Calculated properties

## BaTaPO₂ (space group P4/mmm)
r²SCAN results
mean atomic volume: 17.2 A^3/atom